| crystal | symmetry | case | functional | remark | result |
|---|---|---|---|---|---|
| Nb2O5 in the amorphous state | - | one N2 molecule, guest in the most stable position of one cell, its centre 2.77 Å from the nearest atom of the empty glass, nearest guest–host pair N–Nb at 2.60 Å | r²SCAN+rVV10 | not checked against measurements; a learned potential made the glass | solution energy (from the free gas, negative if bound) -0.42 eV; zero-point correction to the solution energy 0.05 eV |
| bixbyite Sc2O3 | - | migration of the titanium interstitial, path: the lowest for long-range travel, charge +2 | r2SCAN | the supercell may bias an open shell's anisotropy; not checked against measurements | lowest principal value of the saddle's elastic dipole less the ground state's orientation average (positive if it expands the crystal) -10.8 eV; middle principal value of the saddle's elastic dipole less the ground state's orientation average (positive if it expands the crystal) 2.2 eV; highest principal value of the saddle's elastic dipole less the ground state's orientation average (positive if it expands the crystal) 16.8 eV |
| TiN | Fm-3m, cubic | Re impurity, Δμi ≤ 0 and vacancy E_f ≥ 0 as the only bounds on the rich limits, no limits from other compounds | r2SCAN | not checked against measurements | equilibrium activation energy of diffusion as an interstitial, from its most stable site (Ti-rich) 8.42 eV; equilibrium activation energy of diffusion as an interstitial, from its most stable site (N-rich) 10.63 eV |
| monoclinic ZrO2 | P21/c | Ta on Zr's site next to interstitial O, charge -1, atom: O with 1 Ta at 2.02 Å, 2 Zr at 2.16 to 2.25 Å and 5 O at 2.31 to 2.60 Å, part of the defect | r²SCAN ΔSCF | such values missed their lab check | core-level O 1s binding-energy shift (relative to the mean over O's sites in the perfect crystal) -0.85 eV; initial-state part of the O 1s shift (relative to the mean over O's sites in the perfect crystal) -0.61 eV; final-state (screening) part of the O 1s shift (relative to the mean over O's sites in the perfect crystal) -0.24 eV |
| Ga2O3 | R-3c, rhombohedral | α-Al2O3 structure type, shear plane (0001), shear direction [-1100], other σij = 0 | PBEsol | past the first instability in r2SCAN | true shear stress (at 17.5% shear strain) 11.8 GPa; true shear stress (at 21% shear strain) 12.7 GPa; true shear stress (at 24.5% shear strain) 12.5 GPa; true shear stress (at 28% shear strain) 10.3 GPa |
| loss of one H atom from adsorbed (CH3)3CNH2 to the Rh(111) surface, leaving CH3C(CH2)(CH3)NH2* and H*, at a PF3 precoverage of 3.0 per nm² | - | periodic surface cell of 1.01 square nanometres | rev-vdW-DF2 | - | C-H distance in the transition state (breaking bond) 1.56 Å; magnitude of the transition state's imaginary frequency (rigid slab) 930 cm-1; net Bader charge on the adsorbate in the transition state 0.25 e; zero-point correction to the forward barrier -0.15 eV |
| bare Au(111) surface | - | ordered monolayer of the phosphonic acid C11H26NO3P (R-PO(OH)2 → RPO3H* + ½ H2, R = 11-aminoundecyl), 1-molecule cell, 4.58 molecules/nm² | r²SCAN+rVV10 on rev-vdW-DF2 geometries | not checked against measurements; without the herringbone reconstruction | reaction energy per molecule (from the uncoated surface and the gas, negative if favourable) -1.59 eV; work function of the uncoated surface 5.25 eV |
| As-terminated In0.5Ga0.5As(001)/Al2O3 heterostructure | - | O atom (bonded to 1 H at 0.96 Å and 2 Al at 1.76 to 1.98 Å; bonded to the added H; 1.3 Å into the amorphous Al2O3 from the interface) at interstitial H (charge +1; 0.3 Å into the amorphous Al2O3 from the interface) in a stack | PBEsol ΔSCF on HSE06 geometries | atoms' shifts narrowly missed their lab check; one small model of the interface; the alloy is an ordered stand-in; includes a wider rearrangement of the stack | core-level O 1s binding-energy shift (relative to the mean line inside the amorphous Al2O3 without the defect) 1.15 eV; initial-state part of the O 1s shift (relative to the mean line inside the amorphous Al2O3 without the defect) 1.25 eV; final-state (screening) part of the O 1s shift (relative to the mean line inside the amorphous Al2O3 without the defect) -0.10 eV |